Task: estimate the HSE06 hybrid DFT result for Ba7Cu8PdSi16O48 (Cm) (remark: the magnetic order is undecided).
Answer: net magnetic moment 0.00 μB/atom